Q: What does DFT (r2SCAN) give for Y2FeSi [Amm2]?
A: The colour CIELAB (L*) is 76, the colour CIELAB (a*) is -5, the colour CIELAB (b*) is 2 and the colour CIELAB (C*) is 5.